Computed values

r2SCAN meta-GGA gives iridium diffusion by exchange with a vacancy in titanium carbide (Fm-3m, No. 225) (occupying the C lattice site, associated with a missing C atom) a Q_Bader(Ir), lowest-energy state of -1.31 e, a local magnetic moment on Ir in the most stable configuration of 0 Bohr magnetons, a ground-state relaxation volume of 17.5 Å³, a closest Ir-Ti contact in the lowest-energy structure of 2.23 Å and a closest Ir-C contact in the lowest-energy structure of 2.35 Å. r2SCAN meta-GGA predicts that Ir on B's site in ZrB2 (P6/mmm) has a q_Bader(Ir) of -1.75 e, an atomic magnetic moment of iridium of 0 Bohr magnetons, a defect relaxation volume of 17.6 Å³, a d_min(Ir-B) of 2.03 Å and a d_min(Ir-Zr) of 2.64 Å. r2SCAN meta-GGA gives an extra Ir atom in amorphous Ta3N5 (charge +1, mean over cells) (remark: a learned potential made the glass; an electronic state is unsure) a Bader charge on the iridium (Ir) atom at the migration transition state of 0.43 e, a net spin moment at the migration saddle point of 0.0 Bohr magnetons, a first-neighbor distance of Ir at the saddle point for migration of 2.08 Å and a strain energy of the glass at the transition state of migration of 2.21 eV. r2SCAN meta-GGA gives an added Ir atom in a-MgAl2O4 (q = +1, mean over supercells) (remark: a learned potential made the glass) a Bader charge on the iridium (Ir) atom at the migration transition state of 0.17 e, a net spin moment at the migration saddle point of 0.0 Bohr magnetons, a first-neighbor distance of Ir at the saddle point for migration of 2.03 Å and a strain energy of the glass at the transition state of migration of 3.44 eV. r2SCAN meta-GGA gives an added Ir atom in palladium silicide (P-62m, No. 189) (on a Pd site, having kicked out the Pd atom) a q_Bader(Ir) of -1.47 e, an atomic magnetic moment of iridium of 0 Bohr magnetons, a defect relaxation volume of 18.3 Å³, a d_min(Ir-Si) of 2.32 Å and a d_min(Ir-Pd) of 2.75 Å. r2SCAN meta-GGA predicts that silicon-site iridium (IrSi) in titanium disilicide (Cmcm, No. 63) (lowest-energy inequivalent site) has a q_Bader(Ir) of -1.64 e, an atomic magnetic moment of iridium of 0 Bohr magnetons, a defect relaxation volume of 2.6 Å³, a d_min(Ir-Si) of 2.47 Å and a d_min(Ir-Ti) of 2.64 Å. r2SCAN meta-GGA gives an extra Ir atom in organosilicate glass (SiCOH) with one methyl group to each Si (charge +1, mean over cells) (remark: the glass is a bond-switching model) an atoms-in-molecules charge of Ir in the pre-migration state of 0.05 e, a total magnetization at the starting point of the migration path of 0.0 Bohr magnetons, a first-neighbor distance of Ir at the starting point of the migration path of 1.58 Å and a network deformation energy of the glass in the initial configuration of the diffusion hop of 7.61 eV. r2SCAN meta-GGA predicts that Ir_i migration in hafnium carbide (Fm-3m, No. 225) has a Q_Bader(Ir), lowest-energy state of -1.33 e, a local magnetic moment on Ir in the most stable configuration of 0 Bohr magnetons, a ground-state relaxation volume of 23.3 Å³, a closest Ir-C contact in the lowest-energy structure of 2.06 Å and a closest Ir-Hf contact in the lowest-energy structure of 2.53 Å. r2SCAN on r2SCAN+rVV10 geometries predicts that a surface Ir atom (bonded to H and 9 Ir; 1.2 Å below the adsorbate-free surface's top heavy atom; one of 3 alike) beside intact adsorbed Al(NMe2)3 on Ir(111), with a quarter layer of O in fcc hollows (2×2) (coverage 0.98 per nm²) has a ground-state q_Bader(Ir) of -0.04 e and a Bader charge of Ir with the core hole (hole charge included) of -0.20 e.